rhombohedral CrLaO₃, Ti at the Cr position, 1/8 substitution by PBEsol -> lattice constant a 5.495 Å, lattice constant c 13.14 Å, mean distance from the doped site to its 6 nearest neighbours 1.969 Å, change in volume per atom 0.770 %
titanium chromium selenide TiCrSe₂ (#164) by PBEsol -> lattice constant a 3.565 Å, lattice constant c 6.106 Å, density 6.369 g/cm³, mean distance to the nearest neighbour 2.550 Å, shortest distance between two atoms 2.537 Å
tantalum tungsten carbide TaWC₂ (#12) by PBEsol -> lattice constant a 10.30 Å, lattice constant b 3.102 Å, lattice constant c 5.407 Å, density 15.18 g/cm³, mean distance to the nearest neighbour 2.154 Å, β of the conventional cell 100.2 °
tin sulfide SnS₂ (#227) by PBEsol -> lattice constant a 10.36 Å, density 4.371 g/cm³, mean distance to the nearest neighbour 2.573 Å, mean distance from S to its 3 nearest neighbours 2.573 Å; vs expt.: SnS2 (berndtite (beta), P-3m1): density 4.46 g/cm³
Mo₃S₆Se₂Ta (#6) by PBE+D3(BJ) -> lattice constant a 5.580 Å, lattice constant b 3.223 Å, lattice constant c 12.16 Å
BiTeCl (P63mc), S substituting for Cl, 1 in 8 by PBE+D3(BJ) -> lattice constant a 4.229 Å, lattice constant c 12.38 Å, mean distance from the doped site to its 3 nearest neighbours 2.814 Å, change in volume per atom -1.320 %
rocksalt NTi (#225), O at the N position, doped with 12.5% oxygen by PBE -> lattice constant a 4.258 Å, mean distance from the doped site to its 6 nearest neighbours 2.222 Å, change in volume per atom 0.716 %
scandium aluminum nitride Sc₅AlN₆ (#12) by PBE -> lattice constant a 13.74 Å, lattice constant b 3.148 Å, lattice constant c 6.285 Å, density 4.214 g/cm³, mean distance to the nearest neighbour 2.192 Å, β of the conventional cell 103.2 °
ZrSn3S4Se4 (P3m1), Cl substituting for S (site 1 of 4), 1 in 12 by PBE+D3(BJ) -> lattice constant a 3.733 Å, lattice constant c 23.75 Å, mean distance from the doped site to its 3 nearest neighbours 2.775 Å, change in volume per atom 0.529 %
SbPbBiO6 (P312) by r²SCAN -> lattice constant a 5.473 Å, lattice constant c 5.345 Å
ordered Si₀.₅Ge₀.₂₅Sn₀.₂₅ (#156) by PBE -> lattice constant a 4.093 Å, lattice constant c 6.820 Å
fluorite CaF₂, Cl at the F position, 1/32 substitution by r²SCAN -> lattice constant a 5.492 Å, mean distance from the doped site to its 4 nearest neighbours 2.603 Å, change in volume per atom 2.935 %
thallium lead tin telluride Tl₂PbSnTe₄ (#12) by PBEsol -> lattice constant a 14.90 Å, lattice constant b 4.469 Å, lattice constant c 7.711 Å, density 8.166 g/cm³, mean distance to the nearest neighbour 3.106 Å, β of the conventional cell 99.57 °
Ga₃InS₂Se₂ (#156), Ge at the Ga position (next to 1 Ga and 3 S), doped with 8.33% germanium by PBE+D3(BJ) -> lattice constant a 3.768 Å, lattice constant c 15.95 Å, mean distance from the doped site to its 4 nearest neighbours 2.468 Å, change in volume per atom 1.151 %
Ti-Ta-Al compound TiTaAl₄ (#38) by PBE -> lattice constant a 4.002 Å, lattice constant b 3.930 Å, lattice constant c 12.25 Å
ordered Si₀.₅Ge₀.₅ (#160) by PBE -> lattice constant a 3.961 Å, lattice constant c 38.81 Å